{"compound": "4H-SiC", "space_group": "P63mc", "system": "C on Si's site next to N on C's site, 4H polytype, charge 0, spin 1/2, on the hexagonal site of C and the quasi-cubic site of Si, about Cs symmetry", "method": "DD-PBE0 on HSE06 geometries", "total spin population on the C atoms [electrons]": 0.72, "total spin population on the N atoms [electrons]": 0.02, "total spin population on the Si atoms [electrons]": 0.25}